crystal & symmetry & system & method & remark & change in the relaxed work of separation per Ti atom (its segregation energy from the crystal to the new surface, negative if it embrittles) [eV] & relative change in the relaxed work of separation (from the pure crystal's) [%] \\
\hline
Mo & Im-3m & cleavage fracture on a (100) plane decorated with Ti_Mo substitutional defects, Γ_Ti = 2.52 nm⁻² (1 per 4 primitive 2D cells), cell charge q = 0, cleaved between atomic planes spaced by 1.58 Å & r2SCAN & this method missed its lab check; r2SCAN probably overstates the clean faces' magnetism & -0.05 & -0.3 \\